First-principles data

Q: What does DFT-r2SCAN give for strontium tin zinc antimonide (SrSnZnSb2) (Cmc21)?
A: The density is 5.721 g/cm³, the mean distance to the nearest neighbour is 2.930 Å, the lattice constant a is 4.723 Å, the lattice constant b is 17.25 Å, the lattice constant c is 7.343 Å and the mean distance from Sr to its 11 nearest neighbours is 3.624 Å.

Task: estimate the DFT-PBEsol result for V_Hf× (site 2 of 2) in C2Hf4SbZn (P-6m2) (pure-element reservoirs, 32-atom supercell).
Answer: formation energy 4.83 eV

Q: What does DFT-r2SCAN give for intermetallic Ti3WNi2 (P4/mmm)?
A: The formation energy is -0.23 eV per atom.

Q: What does DFT-PBEsol give for V_N× in C6Mn2N6Ru (P-31m) (30-atom supercell) (remark: doubtful: the cell isn't fully relaxed)?
A: The net spin moment of the cell is 3 μB and the largest spin moment on one atom is 4.188 μB.

Q: What does DFT-r2SCAN give for V_Al× in intermetallic La5GaAl2 (I4/mcm) (32-atom supercell)?
A: The mean outward shift of the defect site's first shell of neighbours is -0.045 Å and the largest shift of a host atom is 0.236 Å.

Q: What does DFT-PBEsol give for a (001)-oriented surface of titanium germanide (TiGe) (Cmcm) (9.2 Å slab)?
A: The theoretical band gap is 0.00 eV.

Task: estimate the DFT-PBEsol result for ordered Mg0.5Zn0.5Si0.5Ge0.5O3 (Cm).
Answer: highest zone-centre vibration of the computed cell 749.8 cm⁻¹

Q: What does N12 give for ordered Si0.75Ge0.25C (Amm2)?
A: The volume is 10.9 Å³ per atom.